amorphous InGaZnO4 (cooled at 3 K/ps), Zn atom (bonded to 4 O; 2.57 Å from the defect) at interstitial H (charge -1; as a hydroxyl; nearest metals Zn at 2.3 Å, Zn at 2.6 Å, Zn at 2.6 Å, In at 2.7 Å and Zn at 2.9 Å) by LAK on r2SCAN geometries (remark: such values missed their lab check; a learned potential made the glass; metals trap two of the electrons, and in HSE06 such forms are almost never as stable as charge +1; includes a lasting rearrangement of the glass) => quadrupole coupling C_Q of ⁶⁷Zn 20.4 MHz